Pt1 Rb2 S2 [Immm]; r²SCAN+rVV10; mean LO-phonon energy ELO 19 meV; static dielectric constant used in the polaron calculation 7.9